{"compound": "FeNiAu₂", "space_group": "P4mm", "method": "r2SCAN", "interband ε2 (0.5 eV)": 48, "interband ε2 (0.75 eV)": 53, "interband ε2 (1 eV)": 34, "interband ε2 (1.25 eV)": 24, "interband ε2 (1.5 eV)": 20, "interband ε2 (2 eV)": 16}
{"compound": "Sc₂Fe₃Co", "space_group": "R3̄m", "method": "r2SCAN", "interband ε2 (3 eV)": 15, "interband ε2 (5 eV)": 8.3}
{"compound": "Pt2CuZn5", "space_group": "I4/mmm", "method": "r2SCAN", "interband ε2 (0.5 eV)": 23, "interband ε2 (0.75 eV)": 20, "interband ε2 (1 eV)": 22, "interband ε2 (1.25 eV)": 24, "interband ε2 (1.5 eV)": 29, "interband ε2 (2 eV)": 9.5}
{"compound": "La₂Ni₄GeP₃", "space_group": "P4mm", "method": "r2SCAN", "interband ε2 (0.5 eV)": 42, "interband ε2 (0.75 eV)": 30, "interband ε2 (1 eV)": 26, "interband ε2 (1.25 eV)": 19, "interband ε2 (1.5 eV)": 20, "interband ε2 (2 eV)": 14}